Within optB86b-vdW, HfZr4NbN6 (Cm) (+1.5% biaxial strain in the (001) plane) is found to have a calculated band gap of 0.00 eV.

InGaS2 (I222) was studied in r²SCAN, where its mean electron effective mass equals 0.36 m_e.

Ba1 Cd3 O4 (No. 221) was studied in PBE, where its formation energy equals -1.21 eV/atom.

As2 Ca1 Ga2 (No. 166) (under uniaxial strain of +2% in the [11-20] direction) was studied in PET-OMAD-S (machine-learned potential) (remark: without LO-TO splitting), where its highest zone-center phonon frequency equals 270 cm-1.

Within PET-MAD-S 1.6 (machine-learned potential), Au5 Pt6 Zn1 (No. 187) (remark: without LO-TO splitting) is found to have a highest zone-center phonon frequency of 238 cm-1.

Within PBEsol, F2 Pd1 (No. 136) (at the lattice parameters of NiF2) is found to have a mean distance to the nearest neighbour of 1.924 Å and a mean distance from the Pd site to its 6 nearest neighbours of 1.996 Å.

Within GW (G₀W₀@PBE), monoclinic NaOH is found to have a calculated band gap of 5.87 eV.

Mo2 S8 Ta1 W1 (No. 156) was studied in GFN1-xTB (tight binding), where its volume equals 17.3 Å³/atom.